Computed values

* polar Pca2_1 Hf0.5Zr0.5O2(001) slab between the (110) faces of two tungsten electrodes shorted together, 8 cation planes thick, ordered alloy, bcc W strained to fit the film, abrupt single-domain model, polarization counted from cubic fluorite, with Mo in place of all the outermost cations and 1 O added for each outermost cation at its top interface, polarized toward the top interface, at the interface that the polarization points away from: r2SCAN+rVV10 (remark: not checked against measurements) areal density of contacts from the film's Hf to the electrode's W 13.9 per nm², shortest length of contacts from the film's Hf to the electrode's W 2.94 Å, mean length of contacts from the film's Hf to the electrode's W 3.48 Å